Calculated properties

Crystal; Symmetry; Case; Method; Result
rock-salt VN; Fm-3m; at 12 GPa; GGA-PBEsol; "density of states within about 0.2 eV of the Fermi level 0.753 states/eV per atom; mean Fermi velocity 4.787 10⁵ m/s"
tetragonal Ni5Sc4Ti; P4/mmm; -; SG4; density of states within about 0.2 eV of the Fermi level 0.835 states/eV per atom
monoclinic Ag3AuBa3In2; Cm; -; MVS; density of states within about 0.2 eV of the Fermi level 0.657 states/eV per atom
trigonal AgCu2Ir3; P3m1; biaxial ε∥ = -0.5%, (10-10) plane; GGA-PBEsol; "density of states within about 0.2 eV of the Fermi level 0.824 states/eV per atom; energy relative to the unstrained cell 1.029 meV/atom; mean in-plane stress, positive in tension -2.196 GPa"
monoclinic Cd5Se3Te2; C2/m; external pressure of 1.5 GPa; LAK; density of states within about 0.2 eV of the Fermi level 0.101 states/eV per atom
tetragonal Co5Hf4Mg; P4/mmm; -; GGA-PBEsol; density of states within about 0.2 eV of the Fermi level 0.961 states/eV per atom
Au; Fm-3m; +1.2% uniaxial strain along [110]; GGA-PBEsol; "density of states within about 0.2 eV of the Fermi level 0.283 states/eV per atom; mean Fermi velocity 13.43 10⁵ m/s"
orthorhombic B4Mo3Pt; Pmmm; -; r²SCAN; density of states within about 0.2 eV of the Fermi level 0.459 states/eV per atom
AlB2N2Sb; P3m1; on the lattice of AlB2N2As; LDA; density of states within about 0.2 eV of the Fermi level 0.154 states/eV per atom
rhombohedral GaNiRu2Zr4; R-3m; uniaxially strained by +1.6% along [0001], zero transverse strain; GGA-PBEsol; "density of states within about 0.2 eV of the Fermi level 0.794 states/eV per atom; energy relative to the unstrained cell 2.459 meV/atom; uniaxial stress, positive in tension 3.122 GPa"
CGeZr2 MAX phase; -; -; SG4; density of states within about 0.2 eV of the Fermi level 0.347 states/eV per atom
orthorhombic Cu2SSe3Zn2; Cmmm; -; r2SCAN-L; density of states within about 0.2 eV of the Fermi level 0.364 states/eV per atom
tetragonal IrRuSc4; I422; external pressure of 4 GPa; HSE06; "density of states within about 0.2 eV of the Fermi level 0.648 states/eV per atom; shear modulus (Hill average) 33.25 GPa; Young's modulus (Hill average) 91.47 GPa; elastic constant C11 190.2 GPa; elastic constant C12 116.8 GPa; elastic constant C13 61.86 GPa"
tetragonal AgGa2Pt3; P4/mmm; -; GGA-PBEsol; "density of states within about 0.2 eV of the Fermi level 0.338 states/eV per atom; shear modulus (Hill average) 43.94 GPa; Young's modulus (Hill average) 122.4 GPa; elastic constant C11 290.2 GPa; elastic constant C12 117.6 GPa; elastic constant C13 166.6 GPa"
rhombohedral CrN4Zr3; R-3m; -; GGA-PBEsol; "density of states within about 0.2 eV of the Fermi level 0.285 states/eV per atom; spin polarisation near the Fermi level -21.49 %; largest spin moment on one atom 2.009 μB"
monoclinic HfInN4Zr4; Cm; -; LDA; density of states within about 0.2 eV of the Fermi level 0.518 states/eV per atom